## TiSi (Pnma), diffusion of interstitial P
PBEsol on rescaled r²SCAN geometries results
remark: not checked against measurements
E$_m$ along [010] (no ZPE): 1.54 eV
ZPE-corrected migration barrier in the [010] direction (ZPE from r2SCAN): 1.54 eV